Computed values

MoC (P-6m2), In migration by the vacancy mechanism, on Mo's site, paired with a vacancy of Mo by r2SCAN (remark: this method missed its lab check) → Q at fixed vacancy concentration 2.67 eV